{"compound": "LiTcF6", "space_group": "No. 225", "system": "neutral lithium on the technetium site, calculated in a cell of 32 atoms", "method": "r2SCAN+D3(BJ)-ATM", "remark": "doubtful: the average over energy may be far from the value at the Fermi level itself, and can even change the other way", "DOS within ~0.4 eV of EF [states/eV per atom]": 1.162}
{"compound": "Ba2LaRhO6", "space_group": "Fm-3m", "method": "MACE-MPA-0 (machine-learned potential)", "polycrystalline shear modulus in the Voigt-Reuss-Hill approximation [GPa]": 39.63, "E_VRH [GPa]": 106.5, "elastic modulus C11 [GPa]": 207.7, "elastic modulus C12 [GPa]": 67.22, "elastic modulus C44 [GPa]": 26.47, "Voigt-Reuss-Hill Poisson ratio ν_VRH": 0.344}
{"compound": "Zr2Ti2C3 (010) surface", "space_group": "No. 12", "system": "8.1 Å thick", "method": "r²SCAN", "mean nearest-neighbour distance [Å]": 2.112, "slab thickness between the outermost nuclei [Å]": 6.349, "smallest interatomic separation [Å]": 1.994}
{"compound": "ZrRu2Si2", "space_group": "No. 139", "method": "optB88-vdW", "DOS within ~0.4 eV of EF [states/eV per atom]": 0.445}